Computed values

Formula & Case & Functional & Remark & Isotropic component of the aluminum-27 hyperfine interaction [MHz] & ²⁷Al anisotropic hyperfine constant b (A∥ = a + 2b) [MHz] \\
\hline
w-aluminum nitride & Hf_Al-B_Al associate, charge 0, spin 1/2, about C1 symmetry, nucleus: Al with 4 N at 1.87 to 1.89 Å, 3.06 Å from the atom with the most spin & DD-PBE0 on HSE06 geometries & the isotropic part lacks core polarization & 35.7 & -0.33 \\
theta-alumina & V_Al-N_O associate, charge -3, spin 1/2, on the Al site with 4 O at a mean 1.77 Å and the O site with 3 Al at a mean 1.83 Å, about Cs symmetry, nucleus: Al with 6 O at 1.84 to 1.97 Å, part of the defect, 3.87 Å from the atom with the most spin & r2SCAN on HSE06 geometries & the isotropic part lacks core polarization & -0.04 & 0.40 \\